## LaAu4Ga (Cmcm)
r²SCAN results
ε2^inter(0.5 eV): 90
ε2^inter(0.75 eV): 59
ε2^inter(1 eV): 50
ε2^inter(1.25 eV): 33
ε2^inter(1.5 eV): 25
ε2^inter(2 eV): 14

## RbPb2PuO6 (R3)
r²SCAN results
effective hole mass parallel to the ab plane: 4.0 m_e
c-axis hole effective mass: 1.2 m_e

## ScTiTaO6 (P4_2nm)
HSE results
computed VBM–CBM gap: 3.93 eV

## VS2 (R-3m)
HSE results
computed Eg (direct): 0.88 eV